DFT results

Formula; Symmetry; Functional; Mean intraband plasma frequency [eV]
YPtGe2; Immm, No. 71; r2SCAN, from the Fermi surface; 3.41